Calculated properties

Q: What does r2SCAN meta-GGA give for a Ga atom (bonded to 4 O; 3.01 Å from the defect) at interstitial H (charge -1; as a hydroxyl; nearest metals Zn at 2.5 Å, In at 2.6 Å, In at 2.6 Å, Zn at 2.9 Å and Ga at 3.0 Å) in amorphous In-Ga-Zn-O (In:Ga:Zn = 2:2:1) (remark: not checked against measurements; a learned potential made the glass; metals trap two of the electrons, and in HSE06 such forms are almost never as stable as charge +1; includes a lasting rearrangement of the glass; without the cell's charged background, about 0.2 eV higher per unit of positive charge; with the core hole its sign may differ)?
A: The initial-state Ga 1s core-level shift (CLS) from the mean Ga binding energy in the defect-free film is 0.34 eV and the Ga 1s binding energy shift in the initial-state approximation, relative to the same atom without the defect is 0.12 eV.

Task: estimate the r2SCAN meta-GGA result for a Ga atom (bonded to 4 O; to 5 O without the defect; 2.31 Å from the defect) at an O vacancy holding one H (charge +1; as H on metal; the missing O was bonded to 3 Ga; nearest metals Ga at 1.9 Å, Ga at 2.3 Å, Ga at 2.3 Å, Zn at 2.5 Å and Ga at 3.4 Å) in amorphous In-Ga-Zn-O (In:Ga:Zn = 1:2:1) (remark: not checked against measurements; a learned potential made the glass; without the cell's charged background, about 0.2 eV higher per unit of positive charge; with the core hole its sign may differ).
Answer: initial-state Ga 1s core-level shift (CLS) from the mean Ga binding energy in the defect-free film -0.06 eV and Ga 1s binding energy shift in the initial-state approximation, relative to the same atom without the defect 0.15 eV

Q: What does r2SCAN meta-GGA give for a Ga atom (bonded to 5 O; 2.78 Å from the defect) at interstitial H (charge +1; as a hydroxyl; nearest metals Ga at 2.4 Å, Ga at 2.4 Å, Ga at 2.7 Å, Ga at 2.8 Å and Ga at 3.0 Å) in amorphous In-Ga oxide (In:Ga = 1:2) (remark: not checked against measurements; a learned potential made the glass; includes a lasting rearrangement of the glass; without the cell's charged background, about 0.2 eV higher per unit of positive charge; with the core hole its sign may differ)?
A: The initial-state Ga 1s core-level shift (CLS) from the mean Ga binding energy in the defect-free film is 0.19 eV and the Ga 1s binding energy shift in the initial-state approximation, relative to the same atom without the defect is 0.08 eV.

Q: What does r2SCAN meta-GGA give for a Ga atom (with a share of the trapped electrons; neighbours O at 1.95, 1.97, 1.99 and 2.17 Å; nearest metal Ga at 2.48 Å; 2.61 Å from the defect) at interstitial H (charge -1; as a hydroxyl; nearest metals Ga at 2.3 Å, Zn at 2.4 Å, Ga at 2.5 Å, Ga at 2.6 Å and Ga at 2.7 Å) in a-Ga-Zn-O (cation ratio Ga:Zn = 5:1) (remark: not checked against measurements; a learned potential made the glass; metals trap two of the electrons, and in HSE06 such forms are almost never as stable as charge +1; includes a lasting rearrangement of the glass; without the cell's charged background, about 0.2 eV higher per unit of positive charge; with the core hole its sign may differ)?
A: The initial-state Ga 1s core-level shift (CLS) from the mean Ga binding energy in the defect-free film is 0.47 eV and the Ga 1s binding energy shift in the initial-state approximation, relative to the same atom without the defect is 0.27 eV.

Task: estimate the r2SCAN meta-GGA result for a Ga atom (bonded to 5 O; 3.02 Å from the defect) at an O vacancy holding two H (charge +2; as one H on metal and a hydroxyl; the missing O was bonded to 2 Ga and 1 Zn; nearest metals Ga at 1.8 Å, Ga at 1.9 Å, Zn at 2.5 Å, Zn at 3.9 Å and Ga at 3.9 Å) in amorphous InGaZnO4 (a-InGaZnO4) (remark: not checked against measurements; a learned potential made the glass; without the cell's charged background, about 0.2 eV higher per unit of positive charge; with the core hole its sign may differ).
Answer: initial-state Ga 1s core-level shift (CLS) from the mean Ga binding energy in the defect-free film 0.27 eV and Ga 1s binding energy shift in the initial-state approximation, relative to the same atom without the defect -0.21 eV

Task: estimate the r2SCAN meta-GGA result for a Ga atom (bonded to 4 O; 2.77 Å from the defect) at an O vacancy holding two H (charge 0; as two H on metals; the missing O was bonded to 2 In and 1 Ga; nearest metals In at 1.8 Å, Ga at 2.1 Å, In at 2.4 Å, Ga at 3.1 Å and Zn at 3.4 Å) in amorphous In-Ga-Zn-O (In:Ga:Zn = 3:1:2) (remark: not checked against measurements; a learned potential made the glass; includes a lasting rearrangement of the glass; with the core hole its sign may differ).
Answer: initial-state Ga 1s core-level shift (CLS) from the mean Ga binding energy in the defect-free film -0.22 eV and Ga 1s binding energy shift in the initial-state approximation, relative to the same atom without the defect -0.04 eV

Task: estimate the r2SCAN meta-GGA result for a Ga atom (bonded to 4 O; 3.79 Å from the defect) at interstitial H (charge -1; as a hydroxyl; nearest metals Ga at 2.3 Å, Ga at 2.5 Å, Ga at 2.6 Å, Ga at 2.9 Å and Ga at 3.2 Å) in amorphous Ga2O3 (a-Ga2O3) (remark: not checked against measurements; a learned potential made the glass; metals trap two of the electrons, and in HSE06 such forms are almost never as stable as charge +1; includes a lasting rearrangement of the glass; without the cell's charged background, about 0.2 eV higher per unit of positive charge; with the core hole its sign may differ).
Answer: initial-state Ga 1s core-level shift (CLS) from the mean Ga binding energy in the defect-free film 0.15 eV and Ga 1s binding energy shift in the initial-state approximation, relative to the same atom without the defect -0.11 eV

Task: estimate the r2SCAN meta-GGA result for a Ga atom (bonded to 5 O; 3.99 Å from the defect) at an O vacancy holding one H (charge +1; as H on metal; the missing O was bonded to 3 Ga; nearest metals Ga at 2.0 Å, Ga at 2.2 Å, Ga at 2.7 Å, Ga at 3.0 Å and Ga at 3.3 Å) in amorphous In-Ga oxide (In:Ga = 1:5) (remark: not checked against measurements; a learned potential made the glass; includes a lasting rearrangement of the glass; without the cell's charged background, about 0.2 eV higher per unit of positive charge; with the core hole its sign may differ).
Answer: initial-state Ga 1s core-level shift (CLS) from the mean Ga binding energy in the defect-free film 0.09 eV and Ga 1s binding energy shift in the initial-state approximation, relative to the same atom without the defect 0.23 eV

Task: estimate the r2SCAN meta-GGA result for a Ga atom (neighbours O at 1.86, 1.89 and 1.90 Å; H at 1.53 Å; nearest metal In at 2.96 Å; 1.53 Å from the defect) at an O vacancy holding two H (charge 0; as two H on metals; the missing O was bonded to 3 In and 1 Ga; nearest metals Ga at 1.9 Å, In at 2.3 Å, In at 2.6 Å, In at 2.6 Å and Ga at 3.3 Å) in amorphous In-Ga-Zn oxide (In:Ga:Zn = 2:1:2) (remark: not checked against measurements; a learned potential made the glass; with the core hole its sign may differ).
Answer: initial-state Ga 1s core-level shift (CLS) from the mean Ga binding energy in the defect-free film 0.37 eV and Ga 1s binding energy shift in the initial-state approximation, relative to the same atom without the defect 0.11 eV

Q: What does r2SCAN meta-GGA give for a Ga atom (bonded to 4 O; 3.06 Å from the defect) at interstitial H (charge +1; as a hydroxyl; nearest metals Ga at 2.5 Å, Zn at 2.5 Å, Zn at 2.5 Å, Zn at 2.6 Å and Zn at 2.9 Å) in amorphous In-Ga-Zn oxide (In:Ga:Zn = 1:1:4) (remark: not checked against measurements; a learned potential made the glass; without the cell's charged background, about 0.2 eV higher per unit of positive charge; with the core hole its sign may differ)?
A: The initial-state Ga 1s core-level shift (CLS) from the mean Ga binding energy in the defect-free film is 0.26 eV and the Ga 1s binding energy shift in the initial-state approximation, relative to the same atom without the defect is 0.19 eV.

Task: estimate the r2SCAN meta-GGA result for a Ga atom (bonded to 4 O; 3.05 Å from the defect) at interstitial H (charge -1; as H on metal; nearest metals Zn at 1.7 Å, Zn at 1.7 Å, Ga at 2.6 Å, Zn at 2.7 Å and Ga at 3.0 Å) in amorphous In-Ga-Zn oxide (In:Ga:Zn = 1:3:6) (remark: not checked against measurements; a learned potential made the glass; usually not the lowest form at this charge; without the cell's charged background, about 0.2 eV higher per unit of positive charge; with the core hole its sign may differ).
Answer: initial-state Ga 1s core-level shift (CLS) from the mean Ga binding energy in the defect-free film -0.10 eV and Ga 1s binding energy shift in the initial-state approximation, relative to the same atom without the defect -0.09 eV

Task: estimate the r2SCAN meta-GGA result for a Ga atom (bonded to 4 O; 2.52 Å from the defect) at interstitial H (charge -1; as a hydroxyl; nearest metals Ga at 2.4 Å, Ga at 2.5 Å, Zn at 2.5 Å, Ga at 2.7 Å and Ga at 2.9 Å) in amorphous Ga-Zn oxide (Ga:Zn = 1:1) (remark: not checked against measurements; a learned potential made the glass; metals trap two of the electrons, and in HSE06 such forms are almost never as stable as charge +1; includes a lasting rearrangement of the glass; without the cell's charged background, about 0.2 eV higher per unit of positive charge; with the core hole its sign may differ).
Answer: initial-state Ga 1s core-level shift (CLS) from the mean Ga binding energy in the defect-free film -0.08 eV and Ga 1s binding energy shift in the initial-state approximation, relative to the same atom without the defect 0.02 eV

Task: estimate the r2SCAN meta-GGA result for a Ga atom (bonded to 4 O; 3.11 Å from the defect) at an O vacancy holding one H (charge +1; as H on metal; the missing O was bonded to 2 In and 1 Ga; nearest metals Ga at 1.7 Å, In at 2.1 Å, In at 2.8 Å, Ga at 3.1 Å and Ga at 3.2 Å) in amorphous In-Ga oxide (In:Ga = 1:1) (remark: not checked against measurements; a learned potential made the glass; without the cell's charged background, about 0.2 eV higher per unit of positive charge; with the core hole its sign may differ).
Answer: initial-state Ga 1s core-level shift (CLS) from the mean Ga binding energy in the defect-free film -0.24 eV and Ga 1s binding energy shift in the initial-state approximation, relative to the same atom without the defect 0.03 eV

Task: estimate the r2SCAN meta-GGA result for a Ga atom (neighbours O at 1.84, 1.85 and 1.90 Å; H at 1.53 Å; nearest metal Ga at 2.83 Å; 1.53 Å from the defect) at an O vacancy holding one H (charge -1; as H on metal; the missing O was bonded to 3 Ga; nearest metals Ga at 1.6 Å, Ga at 1.8 Å, Ga at 2.1 Å, Ga at 3.4 Å and Ga at 3.6 Å) in amorphous In-Ga-Zn-O (In:Ga:Zn = 1:3:2) (remark: not checked against measurements; a learned potential made the glass; metals trap two of the electrons, and in HSE06 such forms are almost never as stable as charge +1; without the cell's charged background, about 0.2 eV higher per unit of positive charge; with the core hole its sign may differ).
Answer: initial-state Ga 1s core-level shift (CLS) from the mean Ga binding energy in the defect-free film -0.40 eV and Ga 1s binding energy shift in the initial-state approximation, relative to the same atom without the defect -0.48 eV

Q: What does r2SCAN meta-GGA give for a Ga atom (bonded to 4 O; 2.51 Å from the defect) at an O vacancy holding one H (charge +1; as H on metal; the missing O was bonded to 1 In and 2 Ga; nearest metals Ga at 2.1 Å, Ga at 2.5 Å, In at 3.1 Å, Ga at 3.2 Å and Ga at 3.6 Å) in a-In-Ga-O (cation ratio In:Ga = 2:1) (remark: not checked against measurements; a learned potential made the glass; without the cell's charged background, about 0.2 eV higher per unit of positive charge; with the core hole its sign may differ)?
A: The initial-state Ga 1s core-level shift (CLS) from the mean Ga binding energy in the defect-free film is 0.41 eV and the Ga 1s binding energy shift in the initial-state approximation, relative to the same atom without the defect is 0.46 eV.

Q: What does r2SCAN meta-GGA give for a Ga atom (neighbours O at 1.86, 1.90, 1.94 and 2.10 Å; H at 1.67 Å; nearest metal Ga at 2.99 Å; 1.67 Å from the defect) at an O vacancy holding two H (charge +2; as one H on metal and a hydroxyl; the missing O was bonded to 1 In and 2 Ga; nearest metals Ga at 1.6 Å, Ga at 2.0 Å, In at 2.6 Å, Ga at 3.2 Å and Ga at 3.3 Å) in amorphous In-Ga-Zn oxide (In:Ga:Zn = 1:4:1) (remark: not checked against measurements; a learned potential made the glass; without the cell's charged background, about 0.2 eV higher per unit of positive charge; with the core hole its sign may differ)?
A: The initial-state Ga 1s core-level shift (CLS) from the mean Ga binding energy in the defect-free film is 0.19 eV and the Ga 1s binding energy shift in the initial-state approximation, relative to the same atom without the defect is 0.22 eV.

Task: estimate the r2SCAN meta-GGA result for a Ga atom (neighbours O at 1.81, 1.88 and 1.96 Å; H at 1.57 Å; nearest metal Zn at 2.79 Å; 1.57 Å from the defect) at an O vacancy holding two H (charge 0; as two H on metals; the missing O was bonded to 1 In, 1 Ga and 2 Zn; nearest metals In at 1.9 Å, Zn at 2.4 Å, Zn at 2.4 Å, Ga at 2.7 Å and Zn at 3.4 Å) in amorphous In-Ga-Zn-O (In:Ga:Zn = 1:1:2) (remark: not checked against measurements; a learned potential made the glass; includes a lasting rearrangement of the glass; with the core hole its sign may differ).
Answer: initial-state Ga 1s core-level shift (CLS) from the mean Ga binding energy in the defect-free film 0.22 eV and Ga 1s binding energy shift in the initial-state approximation, relative to the same atom without the defect 0.59 eV

Q: What does r2SCAN meta-GGA give for a Ga atom (bonded to 4 O; 3.91 Å from the defect) at interstitial H (charge -1; as a hydroxyl; nearest metals Zn at 2.5 Å, Zn at 2.6 Å, Zn at 2.7 Å, Zn at 3.0 Å and Zn at 3.0 Å) in amorphous Ga-Zn oxide (Ga:Zn = 1:5) (remark: not checked against measurements; a learned potential made the glass; it may ionize in a larger cell; metals trap two of the electrons, and in HSE06 such forms are almost never as stable as charge +1; without the cell's charged background, about 0.2 eV higher per unit of positive charge; with the core hole its sign may differ)?
A: The initial-state Ga 1s core-level shift (CLS) from the mean Ga binding energy in the defect-free film is -0.54 eV and the Ga 1s binding energy shift in the initial-state approximation, relative to the same atom without the defect is -0.11 eV.

Q: What does r2SCAN meta-GGA give for a Ga atom (neighbours O at 1.81, 1.82, 1.85 and 1.91 Å; nearest metal In at 3.05 Å; 3.91 Å from the defect) at interstitial H (charge +1; as a hydroxyl; nearest metals In at 2.8 Å, Ga at 2.9 Å, In at 2.9 Å, In at 3.1 Å and In at 3.1 Å) in a-In-Ga-O (cation ratio In:Ga = 3:1) (remark: not checked against measurements; a learned potential made the glass; includes a lasting rearrangement of the glass; without the cell's charged background, about 0.2 eV higher per unit of positive charge; with the core hole its sign may differ)?
A: The initial-state Ga 1s core-level shift (CLS) from the mean Ga binding energy in the defect-free film is 0.21 eV and the Ga 1s binding energy shift in the initial-state approximation, relative to the same atom without the defect is -0.18 eV.

Task: estimate the r2SCAN meta-GGA result for a Ga atom (bonded to 5 O; to 4 O without the defect; 2.67 Å from the defect) at interstitial H (charge +1; as a hydroxyl; nearest metals Zn at 2.2 Å, Zn at 2.4 Å, Zn at 2.5 Å, Ga at 2.7 Å and Zn at 2.9 Å) in a-Ga-Zn-O (cation ratio Ga:Zn = 2:1) (remark: not checked against measurements; a learned potential made the glass; without the cell's charged background, about 0.2 eV higher per unit of positive charge; with the core hole its sign may differ).
Answer: initial-state Ga 1s core-level shift (CLS) from the mean Ga binding energy in the defect-free film -0.06 eV and Ga 1s binding energy shift in the initial-state approximation, relative to the same atom without the defect 0.12 eV